First-principles data

At the r²SCAN+rVV10 level, the cubic IrAsTe (001) surface in P2_13 (6.2 Å slab) shows a calculated bandgap energy of 0.5 eV. At the GGA-PBEsol level, the (001) surface of AmI2 in P21/c (15.2 Å film) shows an ionization energy of 3.6 eV. At the GGA-PBEsol level, the hexagonal Ba3Sr3Ca (0001) surface in P6_3/m (10.3 Å slab) shows an electronic DOS in a window of about ±0.2 eV centered on the Fermi energy of 1.675 states/eV per atom. At the GGA-PBEsol level, the tetragonal MgAg2GeS4 (100) surface in I-4 (11.3 Å slab) shows a surface energy γ of 0.6 J/m^2. At the DD-r²SCANH level, monoclinic InGa2AlS6 in C2/c shows a calculated largest energy gap near the Fermi level of 2.695 eV and a calculated E_LUMO − E_HOMO of 2.695 eV. At the DFT-LDA level, the orthorhombic In5P2AsSb2 (100) surface in Imm2 (8.7 Å slab) shows a conduction band minimum below the vacuum level of 4.1 eV. At the r²SCAN+SOC level, orthorhombic Y2Cu3Si in Fmmm shows an electronic DOS in a window of about ±0.4 eV centered on the Fermi energy of 0.560 states/eV per atom. At the HSE06+D3 level, a two-dimensional (2D) nanosheet of triclinic NbSe2Cl2 in P-1 (thickness 1 layer) shows an energy of cleavage of 0.2 J/m^2. According to HSE, the hexagonal Sc2RhGa3 (10-10) surface in P6_3/mmc (9.1 Å slab) has a calculated bandgap energy of 0.0 eV. According to HSE, the monoclinic CuIn2Se3Cl (010) surface in Cm (10.2 Å slab) has a calculated bandgap energy of 1.9 eV. At the HISS level, a Cl atom occupying an I lattice site in orthorhombic ZrIBr2 in Amm2 (1 out of 8) (remark: doubtful) shows a calculated largest energy gap near the Fermi level of 1.279 eV. According to r²SCAN+D3(BJ)-ATM, the (100) surface of ScZnSn in Pnma (13.3 Å film) has a vacuum work function of 4.4 eV.